{"formula": "CsKRbBiF6", "sg": "R3", "xc": "DFT-PBEsol", "remark": "doubtful: the cell and its end members may not have kept one structure", "mixing enthalpy with respect to R3 CsRb2BiF6 and R3 CsK2BiF6 [meV/atom]": -5.190}